{"compound": "antiperovskite Ni3InN", "system": "(111) surface plane, NSP calculation", "method": "r2SCAN", "E_surf [J/m²]": 1.47}